DFT results

- spinel Al2ZnS4, Mg_{Al} center: r2SCAN with HSE06 band edges (remark: further charges may be stable) unpaired-electron count n_unp at a net charge of 0 1, unpaired-electron count n_unp at a net charge of -1 0.00
- trigonal Mo3InLiO8 (P3m1), Mg_{In} center, at the allowed chemical potentials that minimize its formation energy: r2SCAN with HSE06 band edges (remark: further charges may be stable) defect formation energy ΔHD,q (q = 0, EF = EV) 1.06 eV, defect formation energy ΔHD,q (q = -1, EF = EV) 1.78 eV
- tetragonal TiMg3SrN4 (I4_1/a), Sr_{Mg} center, 16f lattice site located at 0.02, 0.41, 0.06: r2SCAN with HSE06 band edges unpaired-electron count n_unp at a net charge of +1 1, unpaired-electron count n_unp at a net charge of 0 0.00, unpaired-electron count n_unp at a net charge of -1 1
- monoclinic HfO2 (P21/c), Mg on Hf's site next to Zr on Hf's site: HSE (0/-2) thermodynamic transition level above the valence band edge 1.30 eV, (0/-2) thermodynamic transition level below the conduction band edge 4.39 eV